Computed values

compound & case & method & length of the bond between Hg and the ring N of the ligand [Å] & Hg–OH bond length [Å] & shortest mercury–water bond length [Å] & longest Hg–OH2 bond length [Å] \\
\hline
aqueous [Hg(CH3N5)(OH)(H2O)2]⁺ & distorted seesaw, singlet, ligand bound by 1 ring N, protonated at ring N; ligand, in any protonation state: 5-aminotetrazolate & B3LYP-D4/C-PCM with no outer waters & 2.076 & 2.005 & 2.748 & 2.791 \\